First-principles data

near-interface oxygen vacancy in a-HfO2/a-SiO2, structural model 2 (in the amorphous HfO2, 0.3 Å away from interface 1) was studied in HISS (remark: one site in one model; a metastable level in HSE06; the same calculation in HSE06 missed its lab check), where its ε(+1/0) − E_VBM, a-HfO2 equals 3.27 eV.
vacant O site near the boundary between non-crystalline HfO2 and non-crystalline Al2O3 (in the amorphous HfO2, 0.9 Å away from interface 1) was studied in HISS (remark: one site in one model; the defect moves or rebonds away from this site; a lower structure may be missing; the same calculation in HSE06 missed its lab check), where its ε(+2/0) − E_VBM, a-HfO2 equals 4.72 eV.